DFT results

[r²SCAN+rVV10] initially bare rutile GeO2(110), after replacing 5.6 O per nm² by S, surface area of 1.07 nm² per cell (remark: a rebuilt layer, which a real surface needn't reach; from a provisional projection; sensitive to the slab's thickness): mean ICOHP in the starting surface of the germanium–oxygen back bonds that remain intact, surface Ge subsequently bonded to 1 added S = -5.70 eV, avg. ICOHP (Ge–O back bonds, intact), after modification, surface Ge bound to 1 added S = -5.59 eV